First-principles data

RPBE+D3 run on ordered In0.5GaAl0.5O3 [R3, No. 146] (remark: doubtful: it includes the strain energy of another functional's geometry) finished: heat of formation = -1.94 eV/atom
PBE run on NiRh2Sn [Fm-3m] finished: heat of formation = -0.24 eV/atom
WC run on LaYLu2O6 [P4/mmm, No. 123] (remark: doubtful: it includes the strain energy of another functional's geometry) finished: heat of formation = -3.20 eV/atom
PBE run on CoPt3Ge4 [Pm, No. 6] finished: heat of formation = -0.41 eV/atom